Ba₂Cu₂PtO₆ (Cm); r2SCAN+U; 2p orbital population per O atom (occupied states) 5.1; barycentre of the filled part of the O 2p band referenced to the valence band edge Ev -3.11 eV
MgZn2-type YbMg₂; r²SCAN; 5d orbital population per Yb atom (occupied states) 2.2; EF-referenced center of mass of the occupied Yb 5d partial DOS -1.64 eV; 4f orbital population per Yb atom (occupied states) 13.8; EF-referenced center of mass of the occupied Yb 4f partial DOS -0.30 eV
C₁₂H₈Cl₂N₂O₅ (Cc); r2SCAN+rVV10; 2p orbital population per N atom (occupied states) 3.5; barycentre of the filled part of the N 2p band referenced to the valence band edge Ev -6.27 eV; 3p orbital population per Cl atom (occupied states) 5.0; barycentre of the filled part of the Cl 3p band referenced to the valence band edge Ev -3.59 eV
Ca₂HfVO₆ (C2/m); r2SCAN+U; 5d orbital population per Hf atom (occupied states) 1.8; barycentre of the filled part of the Hf 5d band referenced to the valence band edge Ev -4.39 eV; 3d orbital population per V atom (occupied states) 2.9; barycentre of the filled part of the V 3d band referenced to the valence band edge Ev -3.61 eV; 2p orbital population per O atom (occupied states) 5.1; barycentre of the filled part of the O 2p band referenced to the valence band edge Ev -3.38 eV
CsTiO(AsO₄) (Pna2₁); r²SCAN; 4p orbital population per As atom (occupied states) 1.2; barycentre of the filled part of the As 4p band referenced to the valence band edge Ev -4.47 eV; 2p orbital population per O atom (occupied states) 5.0; barycentre of the filled part of the O 2p band referenced to the valence band edge Ev -2.00 eV
Ag₂CuAuF₆ (P-1); r²SCAN; 4d orbital population per Ag atom (occupied states) 9.9; barycentre of the filled part of the Ag 4d band referenced to the valence band edge Ev -1.64 eV; 3d orbital population per Cu atom (occupied states) 9.1; barycentre of the filled part of the Cu 3d band referenced to the valence band edge Ev -2.06 eV; 5d orbital population per Au atom (occupied states) 9.2; barycentre of the filled part of the Au 5d band referenced to the valence band edge Ev -3.30 eV
Y3Ag4Ga4 (Immm); r²SCAN; 4d orbital population per Y atom (occupied states) 2.1; EF-referenced center of mass of the occupied Y 4d partial DOS -2.26 eV; 4d orbital population per Ag atom (occupied states) 9.7; EF-referenced center of mass of the occupied Ag 4d partial DOS -5.28 eV; 4s orbital population per Ga atom (occupied states) 1.2; EF-referenced center of mass of the occupied Ga 4s partial DOS -6.61 eV
Ag₃Zn₂Ga₄ (P3m1); r²SCAN; 4d orbital population per Ag atom (occupied states) 9.8; EF-referenced center of mass of the occupied Ag 4d partial DOS -5.43 eV; 3d orbital population per Zn atom (occupied states) 10; EF-referenced center of mass of the occupied Zn 3d partial DOS -7.68 eV; 4s orbital population per Ga atom (occupied states) 1.3; EF-referenced center of mass of the occupied Ga 4s partial DOS -5.84 eV